Simulation summary

Task: estimate the r²SCAN+rVV10 result for a surface Ga atom (bonded to 3 As, and to N of the adsorbate; 0.1 Å below the adsorbate-free surface's top heavy atom) beside the adsorbed product of the step SiMe3(NMe2) → SiMe3* + NMe2* on bare GaAs(110) (coverage 0.74 per nm²) (remark: the product may have lower forms).
Answer: minimum Ga–As bond length 2.44 Å, longest Ga–As bond length 2.54 Å and Ga–N(ads) bond length 1.87 Å